- amorphous HfO₂ with 6.7×10¹⁴ OH/cm², HfCl4 adsorbed on a full inhibitor layer of trimethoxy(propyl)silane (bound by Si(nPr)(OMe)3 + H* → SiC5H13O2* + CH4O; 2.5 per nm²), less one molecule per cell,, in-plane cell area 1.19 nm²: r2SCAN+rVV10 (remark: one patch of a glass that a learned potential made) shortest distance from the molecule's Cl to the surface's Hf 2.80 Å, shortest distance from the molecule's Hf to the surface's O 2.01 Å, height of the precursor's Hf above the undisturbed layer's top heavy atom -1.9 Å, net Bader charge of the adsorbed molecule -0.13 e